{"formula": "gas-phase ion-pair formation e⁻ + PtCp2 → PtCp⁺ + Cp⁻ + e⁻", "xc": "r2SCAN-D4//ωB97X-D3(BJ)", "remark": "not checked against measurements; a ground state's spin is unsure", "0 K thermochemical limit for the reaction [eV]": 8.84}
{"formula": "gaseous Mo(CO)2(NO)", "case": "name: dicarbonyl(nitrosyl)molybdenum", "xc": "binary-encounter-Bethe (BEB) theory on G0W0 levels//ωB97X-D3(BJ)", "remark": "not checked against measurements", "maximum total electron ionization cross section σ_max [Å²]": 16.0, "electron energy at which the ionization cross section peaks [eV]": 82}
{"formula": "Pca2_1 HfO2:(La,Y) with 3.12% La and 3.12% Y on the cation sublattice and 1.56% charge-compensating V_O on the O sublattice", "case": "stress-free, single Hf30LaYO63 special quasirandom structure, lowest-barrier path found without constraints for polarization reversal in 32 formula units", "xc": "r2SCAN+rVV10", "remark": "not checked against measurements", "polarisation switching barrier [meV per formula unit]": 47.8}
{"formula": "KTaO3", "sg": "Pm-3m", "case": "cubic perovskite structure, in shear on (110) along [1-10], other stresses relaxed", "xc": "RPBE", "remark": "the same calculation in r2SCAN missed its lab check; in r2SCAN an instability sets in before the peak", "ideal shear strength (first maximum of the true stress) [GPa]": 25.8}
{"formula": "gaseous WCl5(NHtBu)", "case": "name: (tert-butylamido)pentachlorotungsten", "xc": "ωB97M-V//ωB97X-D3(BJ)", "remark": "not checked against measurements; the ion is at best metastable", "adiabatic ionization energy [eV]": 8.81}
{"formula": "surface decomposition of PF2* to PF* + F* on the Al termination of NiAl(100)", "xc": "harmonic transition-state theory on rev-vdW-DF2", "remark": "this method missed its lab check on barriers; an adsorbate has partly split; further bonds break past the saddle", "log10(k_f/s⁻¹) at 200 °C": 12.7, "log10(k_f/s⁻¹) at 300 °C": 12.8, "log10(k_f/s⁻¹) at 400 °C": 12.8}
{"formula": "(0001)-oriented LaF3 surface", "case": "ligand transfer F* + AlCl(CH3)2 → Cl* + AlF(CH3)2, which hands Cl to a top La atom (originally bonded to 9 F; already with 2 Cl in place of as many F), in-plane supercell area: 1.33 nm2", "xc": "transition-state theory on rev-vdW-DF2//r2SCAN+rVV10", "remark": "r2SCAN+rVV10 missed its lab check on barriers; a higher saddle may lie on the way; a lower path may exist; the products lie above the transition state; the saddle may be that of another motion", "log10(k/s⁻¹) from the adsorbed state at 150 °C": 6.4, "log10(k/s⁻¹) from the adsorbed state at 250 °C": 7.6, "log10(k/s⁻¹) from the adsorbed state at 350 °C": 8.4}
{"formula": "tetragonal Mo2N", "sg": "I41/amd, #141", "case": "Cr hopping between interstitial positions", "xc": "r2SCAN", "Q_Bader(Cr), lowest-energy state [e]": 0.36, "magnetic moment of Cr in the lowest-energy state [μ_B]": 0, "defect-induced volume change upon relaxation, lowest-energy state [Å³]": 15.4, "nearest chromium-nitrogen separation in the lowest-energy state [Å]": 2.06, "nearest chromium-molybdenum separation in the lowest-energy state [Å]": 2.17}
{"formula": "alpha-GaN", "case": "As–P complex (As_N–P_N), charge +1, spin 1/2, about C1 symmetry, nucleus: P with 4 Ga at 2.23 to 2.28 Å, part of the defect, 3.0 Å from the atom with the most spin", "xc": "r2SCAN on HSE06 geometries", "N↑ − N↓ in the atom's Voronoi cell [electrons]": 0.242}
{"formula": "clean Mo(110) surface", "case": "band of the antisymmetric C-H stretch of CH3 bonded to Si (2 modes per cell) at the reacting site after the step SiMe3(NMe2) → SiMe3* + NMe2*, slab model with a cell area of 1.1 nm²", "xc": "PBEsol", "remark": "such values missed their lab check in r2SCAN+rVV10; the product may have lower forms", "intensity-weighted average harmonic wavenumber [cm-1]": 3022}
{"formula": "adsorbate-free β-Ga2O3(010)", "case": "surface Ga atom (bonded to 3 O, and to O of the adsorbate; 0.4 Å below the adsorbate-free surface's top heavy atom) beside intact adsorbed HCOOH, adsorbate coverage of 0.73 per nm²", "xc": "PBEsol ΔSCF on r2SCAN+rVV10 geometries", "remark": "its lab check passed, but had no case like this; the surface is metastable, as it has a lower form; at best metastable, as a reacted form is lower; a bond of the surface opens", "Ga 2p3/2 CLS relative to the substrate component [eV]": 0.28}
{"formula": "amorphous Ta2O5 with 4.7 OH/nm²", "case": "reaction O-H* + O-Ta(NtBu)(NEt2)2* → (O)2Ta(NtBu)(NEt2)* + HNEt2 (later ligand exchange; following O-H* + Ta(NtBu)(NEt2)3 → O-Ta(NtBu)(NEt2)2* + HNEt2; the grafted Ta is bonded to one O of the surface), 1.27 nm² simulation cell", "xc": "r2SCAN+rVV10", "remark": "may be largely strain; one patch of a glass that a learned potential made; other bonds change too; the starting surface has a lower form", "ZPE contribution to the reaction energy, taken to the separated products [eV]": 0.03}
{"formula": "added fluorine atom in amorphous Ru37Ta37N26", "case": "in one cell, at the highest saddle of the easiest endless path, with nearby atoms Ta 2.07, Ta 2.13, Ru 2.14, Ru 2.24 Å away, without zero-point energy", "xc": "RPBE on rescaled r2SCAN geometries", "remark": "not checked against measurements; for H in metallic glasses such barriers are mostly above the measured ones; a learned potential made the glass", "activation energy Q_p for permeation from gaseous F2 on a per-atom basis [eV]": 0.80, "activation energy for diffusion Q_d [eV]": 2.87}
{"formula": "tetragonal Al2AsSb", "sg": "P-4m2, #115", "case": "substitutional vanadium on the Al site, ordered alloy", "xc": "r2SCAN+rVV10 with HSE06 band edges", "remark": "this method missed its lab check", "maximum stable charge state [e]": 0.00, "lowest stable charge state [e]": -1}
{"formula": "orthorhombic IrSi", "sg": "Pnma, #62", "case": "Ta hopping between interstitial positions, c > a > b", "xc": "optB86b-vdW on r2SCAN geometries", "remark": "not checked against measurements", "diffusion barrier along [010] [eV]": 1.53, "barrier to migration parallel to the (100) plane [eV]": 1.80, "3D migration barrier [eV]": 1.94, "highest saddle-point energy along the Ta diffusion path relative to bulk Ta [eV]": 3.51, "true interstitial energy above the ground-state configuration on a host lattice site [eV]": 1.06, "activation energy for migration as a true interstitial, with no stop on a host atom's site [eV]": 0.88}
{"formula": "cubic RuTi", "sg": "Pm-3m, #221", "case": "Be diffusion via vacancies, occupying the Ti lattice site, associated with a missing Ti atom", "xc": "RPBE on r2SCAN geometries", "remark": "not checked against measurements; an upper bound; activation energies built on it missed their lab check", "3D migration barrier [eV]": 2.53, "highest saddle-point energy for solute jumps, relative to the most stable solute–vacancy pair [eV]": 1.25}
{"formula": "F/Si(100)-(2×1) (1 ML, one F per dimer atom)", "case": "C atom (bonded to 3 H and N; C-N 1.47 Å; one of 2 alike) of intact adsorbed Zr(NMe2)4, adsorbate coverage of 0.85 per nm²", "xc": "r2SCAN on r2SCAN+rVV10 geometries", "remark": "at best metastable, as a reacted form is lower", "ground-state Bader charge of C [e]": 0.27, "q_Bader(C) with the core hole (hole charge included) [e]": -0.77, "adsorbate Bader electron gain in the core-hole state (overstates charge transfer)": 0.15, "initial-state C 1s CLS range over like atoms (max − min) [eV]": 0.33}
{"formula": "BN", "case": "recoiling B atom, hexagonal BN structure, bonded to 3 N, 192-atom cell at 0 K, at r2SCAN+rVV10's lattice, kicked about 3° off [0001], 88° from pointing at a bonded neighbour, on a line that passes 0.2 Å from the N atom 3.2 Å ahead", "xc": "r2SCAN molecular dynamics", "remark": "not checked against measurements; from the kinematics of one head-on collision with a free atom", "minimum incident Xe ion energy to transfer the threshold displacement energy (any surviving defect) [eV]": 133, "electron beam energy threshold for any lasting displacement damage [keV]": 159}
{"formula": "amorphous In-Ga oxide (In:Ga = 2:1)", "case": "In atom (bonded to 6 O; 3.17 Å from the defect) at interstitial H (charge -1; as H on metal; nearest metals In at 1.9 Å, In at 2.3 Å, Ga at 3.0 Å, Ga at 3.1 Å and In at 3.2 Å)", "xc": "r2SCAN", "remark": "not checked against measurements; a learned potential made the glass; usually not the lowest form at this charge; without the cell's charged background, about 0.2 eV higher per unit of positive charge; with the core hole its sign may differ", "initial-state In 1s core-level binding energy shift relative to the In average in the defect-free film [eV]": 0.42, "initial-state In 1s core-level shift (CLS) from the same atom's binding energy in the pristine structure [eV]": 0.06}
{"formula": "a Ga dangling bond (backed by three N) with Ge in place of the Ga near the interface of SiO2 on the polar faces of Al0.25Ga0.75N", "case": "0.5 Å into the Al0.25Ga0.75N from interface 1, the metal face, (0001), of Al0.25Ga0.75N against SiO2", "xc": "HSE06", "remark": "one site in one model; one charge is only metastable; includes a wider rearrangement of the stack; the carrier is trapped on other atoms nearby; this method missed its lab check", "ε(0/-1) − E_VBM, Al0.25Ga0.75N [eV]": 3.94}
{"formula": "(110)-oriented CuCl surface", "case": "ligand transfer Cl* + Zn(C2H5)2 → C2H5* + ZnCl(C2H5), which hands C2H5 to a top Cu atom (originally bonded to 3 Cl), in-plane supercell area: 1.60 nm2", "xc": "rev-vdW-DF2//r2SCAN+rVV10", "remark": "r2SCAN+rVV10 missed its lab check on barriers; the saddle may be that of another motion; the whole slab distorted, so it may not be the real surface", "activation energy from the adsorbed state [eV]": 0.54, "transition-state energy relative to the separated reactants [eV]": -0.06, "reverse barrier from the adsorbed products [eV]": 0.09}
{"formula": "a-In–Ga–Zn–O with cation ratio In:Ga:Zn = 4:1:1", "case": "O atom (bonded to 2 In, 1 Ga and 1 Zn; 3.12 Å from the defect) at an O vacancy (charge +2; the missing O was bonded to 3 In and 1 Ga; nearest metals Ga at 2.3 Å, In at 2.6 Å, In at 2.6 Å, In at 2.6 Å and Zn at 2.7 Å)", "xc": "LAK on r2SCAN geometries", "remark": "such values missed their lab check; a learned potential made the glass", "C_Q(¹⁷O) [MHz]": -2.24}
{"formula": "zinc-blende InP", "case": "Si–H complex (Si_In–H_i), charge 0, C3v symmetry, local vibrational mode: the 2nd highest of 7, a bend or wag of H across its bond to Si, 2-fold degenerate", "xc": "r2SCAN", "H→D isotope shift of the defect's harmonic vibrational frequency [cm-1]": -256.3, "H/D wavenumber ratio in the harmonic approximation on deuteration of the defect": 1.399}
{"formula": "amorphous In-Ga-Zn oxide (In:Ga:Zn = 2:3:1)", "case": "H atom (of a hydroxyl; nearest O at 0.977 and 2.03 Å; its O has In at 2.11 Å (which has 5 O), In at 2.46 Å (6 O), In at 2.51 Å (5 O)) at interstitial H (charge -1; as a hydroxyl; nearest metals In at 2.6 Å, Ga at 2.8 Å, In at 2.9 Å, Ga at 3.0 Å and In at 3.1 Å)", "xc": "HSE06 on r2SCAN geometries", "remark": "such values missed their lab check, which had only other elements; a learned potential made the glass; metals trap two of the electrons, and in HSE06 such forms are almost never as stable as charge +1; includes a lasting rearrangement of the glass", "nuclear quadrupole coupling constant C_Q of ²H [MHz]": 0.263, "asymmetry η_Q of the quadrupole coupling tensor": 0.06}